PBEsol run on HfIrGa₅ in P4/mmm finished: wavenumber of the lowest-lying optical phonon at the Brillouin zone centre (negative if imaginary) = 77.99 cm-1, phonon-limited basal-plane resistivity at 300 K = 23.23 μΩ cm, c-axis electron-phonon resistivity at 300 K = 57.00 μΩ cm, electron-phonon coupling parameter = 0.777, mean free path of electrons at 300 K = 4.443 nm
PET-OMat-S (machine-learned potential) run on Cu₂HfSe₃ in P2₁/m finished: wavenumber of the lowest-lying optical phonon at the Brillouin zone centre (negative if imaginary) = 40.86 cm-1, mean phonon thermal conductivity κph at a temperature of 300 K = 0.919 W/m-K, average lattice thermal conductivity of the isotopically pure crystal at 300 K = 0.922 W/m-K